* aqueous [SnCl3]⁻, trigonal pyramidal, singlet: B3LYP-D4/C-PCM with no outer waters largest harmonic vibrational wave number ν̃ 247 cm^-1
* aqueous [VO(C3H2O4)(OH)(H2O)2], distorted octahedral, singlet, ligand bound by 2 carboxyl O; ligand, in any protonation state: malonate: B3LYP-D4/C-PCM with no outer waters largest harmonic vibrational wave number ν̃ 3840 cm^-1
* [Zr(C2H3O2)(OH)4(H2O)]⁻ in aqueous solution, distorted octahedral, singlet, ligand bound by 1 carboxyl O; ligand, in any protonation state: acetate: B3LYP-D4/C-PCM with no outer waters largest harmonic vibrational wave number ν̃ 3843 cm^-1
* aqueous-phase [Ta(C4H4O6)(OH)3(H2O)], distorted octahedral, singlet, ligand bound by 1 alcohol O and 1 carboxyl O, protonated at alcohol O and carboxyl O; ligand, in any protonation state: L-tartrate: B3LYP-D4/C-PCM with no outer waters largest harmonic vibrational wave number ν̃ 3822 cm^-1
* [Zn(C2H7NO)(H2O)4]2+ cation in aqueous media, octahedral, singlet, ligand bound by 1 alcohol OH and 1 amine N, protonated at coordinated alcohol O; ligand, in any protonation state: ethanolamine: B3LYP-D4/C-PCM with no outer waters largest harmonic vibrational wave number ν̃ 3828 cm^-1
* aqueous-phase [Ti(C6H5O)(OH)3(H2O)], distorted trigonal bipyramidal, singlet, ligand bound by 1 phenolic O; ligand, in any protonation state: phenolate: B3LYP-D4/C-PCM with no outer waters largest harmonic vibrational wave number ν̃ 3824 cm^-1
* [Y(NH2OH)(H2O)7]³⁺ in aqueous solution, square antiprismatic, singlet, ligand bound by 1 O on N, protonated at amine N; ligand, in any protonation state: hydroxylamine: B3LYP-D4/C-PCM with no outer waters largest harmonic vibrational wave number ν̃ 3836 cm^-1
* aqueous [MoOF(OH)4]²⁻, distorted octahedral, doublet: B3LYP-D4/C-PCM with no outer waters largest harmonic vibrational wave number ν̃ 3806 cm^-1
* aqueous [Cd(NO3)(H2O)5]⁺, distorted pentagonal bipyramidal, singlet, ligand bound by 2 O; ligand, in any protonation state: nitrate: B3LYP-D4/C-PCM with no outer waters largest harmonic vibrational wave number ν̃ 3831 cm^-1
* aqueous [FeCl2(H2O)4]⁺, octahedral, sextet: B3LYP-D4/C-PCM with no outer waters largest harmonic vibrational wave number ν̃ 3810 cm^-1
* [MnCl4(H2O)2]⁻ in aqueous solution, octahedral, quintet: B3LYP-D4/C-PCM with no outer waters largest harmonic vibrational wave number ν̃ 3830 cm^-1
* aqueous-phase [MoCl3(H2O)3], octahedral, quartet: B3LYP-D4/C-PCM with no outer waters largest harmonic vibrational wave number ν̃ 3800 cm^-1
* aqueous [BOF3]²⁻ ion, tetrahedral, singlet: B3LYP-D4/C-PCM with no outer waters largest harmonic vibrational wave number ν̃ 1212 cm^-1
* [Cu(C6H5O7)(H2O)3]⁻ in aqueous solution, octahedral, doublet, ligand bound by 1 alcohol OH and 2 carboxyl O, protonated at coordinated alcohol O; ligand, in any protonation state: citrate: B3LYP-D4/C-PCM with no outer waters largest harmonic vibrational wave number ν̃ 3840 cm^-1